Computed values

| Compound | Case | Functional | Remark | Log10 of the total one-step unimolecular decomposition rate in s⁻¹ (100 °C) | Log10 of the total one-step unimolecular decomposition rate in s⁻¹ (200 °C) | Log10 of the total one-step unimolecular decomposition rate in s⁻¹ (300 °C) | Log10 of the total one-step unimolecular decomposition rate in s⁻¹ (400 °C) | Temperature at which the total one-step unimolecular decomposition rate reaches 0.01 s⁻¹ [°C] |
|---|---|---|---|---|---|---|---|---|
| gaseous Al(CH3CH(CH2)CH3)2(EtCp) | 10 Pa in 100 Pa of N2 | unimolecular rate theory on ωB97M-V//PBE0-D3(BJ) | this method missed its lab check on main-group rates | -7.3 | -2.9 | 0.0 | 2.0 | 230 |